transition-state theory on rev-vdW-DF2//r²SCAN+rVV10 run on methylated amorphous SiO2 with 2.8 Si-CH3/nm² and 1.4 OH/nm² (model of SiOCH), reaction O-H* + AlMe2(OiPr) → O-AlMe2* + iPrOH (AlMe2(OiPr) = isopropoxodimethylaluminium), 1.45 nm² supercell, gas pressure 10 Pa (remark: this method missed its lab check on sticking probabilities; an upper limit; no saddle was found; one patch of a glass that a learned potential made; the slab may have a lower form) finished: log10 of the net rate per site in s⁻¹ at 150 °C, ignoring competing reactions = 4.4, log10 of the net rate per site in s⁻¹ at 250 °C, ignoring competing reactions = 4.3, log10 of the net rate per site in s⁻¹ at 350 °C, ignoring competing reactions = 4.3, log10 of the net rate per site in s⁻¹ at 450 °C, ignoring competing reactions = 4.3
harmonic transition-state theory on RPBE//rev-vdW-DF2 run on elementary step cyclo[CH(SiI)CHCHCHCH]* ⟶ cyclo[CH(Si)CHCHCHCH]* + I* on the Si-terminated (111) facet of TiSi2 in the C54 structure (remark: no saddle, as the path falls straight to the products) finished: log₁₀ of the forward rate constant kf (s⁻¹) at 200 °C = 3.8, log₁₀ of the forward rate constant kf (s⁻¹) at 300 °C = 4.9, log₁₀ of the forward rate constant kf (s⁻¹) at 400 °C = 5.8, log10 of the backward rate constant in site⁻¹ s⁻¹ at 300 °C and unit coverages = 7.0